1. single Ni adatom on clean TiN(100): rev-vdW-DF2 (remark: the same calculation in r2SCAN+rVV10 missed its lab check on metal adatoms; the program warned about an electronic state) adsorption energy relative to the free atom (negative = bound) -2.980 eV
2. amorphous InGaZnO4 of low density (5.24 g/cm³), Zn atom (bonded to 3 O; to 4 O without the defect; 1.57 Å from the defect) at an O vacancy (charge 0; the missing O was bonded to 1 Ga and 2 Zn; nearest metals Zn at 1.4 Å, Zn at 1.6 Å, Ga at 1.6 Å, Zn at 3.5 Å and Ga at 3.6 Å): HSE06 on r2SCAN geometries (remark: such values missed their lab check; a learned potential made the glass) ⁶⁷Zn quadrupole coupling C_Q (eQV_zz/h) -11.5 MHz